Simulation summary

We ran PBEsol on a neutral Nb vacancy in TaNb2N3 in R32 (under -1% of biaxial strain in the (0001) plane, 24-atom cell, from the pure elements) and found that its formation energy is 3.91 eV.
When a neutral vacancy on the O sublattice (V$_{O}$) in ordered Mg$_{0.5}$Zn$_{0.5}$O in R$\bar{3}$m (52-site supercell, all Δμ = 0 relative to the elemental phases) is calculated with PBEsol, the formation energy is 5.15 eV.
We ran MS2 on a neutral H interstitial defect (H$_{i}$) in 2H-S$_{2}$Ta in P6$_{3}$/mmc (in the tantalum-rich limit, using a cell of 24 atoms) (remark: doubtful: it includes the strain energy of another functional's geometry) and found that its formation energy is -0.53 eV.
We ran r2SCAN on a neutral N vacancy (site 1 of 4) in SiGe3N4O2 in P1 (30-atom cell, from the pure elements) (remark: doubtful: it includes the strain energy of another functional's geometry) and found that its formation energy is 4.04 eV.
We ran PET-OMat-S (machine-learned potential) on a neutral Sc vacancy in Sc2InN3 in I4/mmm (30-atom cell, from the pure elements) and found that its formation energy is 8.57 eV.
When a neutral Cu interstitial defect (Cu$_{i}$) in AlAs$_{3}$Ba$_{3}$ in Cmce (28-site supercell, all Δμ = 0 relative to the elemental phases) is calculated with r2SCAN (remark: doubtful: it includes the strain energy of another functional's geometry), the formation energy is 1.44 eV.
When a neutral vacancy on the O sublattice (V$_{O}$) (next to 1 Ge and 2 Hf) in GeHfO$_{4}$ in Cmmm (24-site supercell, all Δμ = 0 relative to the elemental phases) is calculated with r2SCAN (remark: doubtful: it includes the strain energy of another functional's geometry), the formation energy is 5.64 eV.
We ran PET-MAD-S 1.6 (machine-learned potential) on a neutral vacancy on the Pb sublattice (V$_{Pb}$) in ordered PbS$_{0.5}$Se$_{0.5}$ in R$\bar{3}$m (28-site supercell, all Δμ = 0 relative to the elemental phases) and found that its formation energy is 1.75 eV.
When a neutral Sb vacancy (site 3 of 3) in BiSb3SeTe5 in Cm (30-atom cell, from the pure elements) is calculated with vdW-DF-C09 (remark: doubtful: it includes the strain energy of another functional's geometry), the formation energy is 1.71 eV.
We ran PBE on a neutral vacancy on the Cu sublattice (V$_{Cu}$) (16-fold site) in Cu$_{5}$Lu in F$\bar{4}$3m (in the lutetium-rich limit, using a cell of 24 atoms) and found that its formation energy is 0.93 eV.
We ran PBEsol on a neutral vacancy on the O sublattice (V$_{O}$) (next to 1 Ir and 2 Ti) in IrO$_{4}$Ti in P$\bar{4}$2$_{1}$m (24-site supercell, all Δμ = 0 relative to the elemental phases) and found that its formation energy is 3.51 eV.
We ran PBEsol on a neutral vacancy on the Nb sublattice (V$_{Nb}$) (site 2 of 2) in ordered Ta$_{0.25}$Nb$_{0.75}$P in C2 (32-site supercell, all Δμ = 0 relative to the elemental phases) and found that its formation energy is 4.93 eV.